Calculated properties

* low-density non-crystalline InGaZnO₄ (mass density 4.75 g/cm³), O atom (bonded to 4 Zn at 1.94 to 2.05 Å), quenched, defect-free, sample ID 4: DFT-r2SCAN (remark: such values missed their lab check; a learned potential made the glass) C_Q(¹⁷O) -2.43 MHz, electric field gradient asymmetry parameter 0.15